First-principles data

pristine Mo(110), ordered monolayer of the carboxylic acid C12H25NO2 (R-COOH → RCOO* + ½ H2, R = 11-aminoundecyl), coverage 4.77 molecules nm⁻², 1 per surface cell by rev-vdW-DF2 (remark: this kind of calculation missed its lab check; such tilts were far too large; a carboxylate has bent over, and binds through its carbon too) → angle between the chain axis and the surface normal 35 deg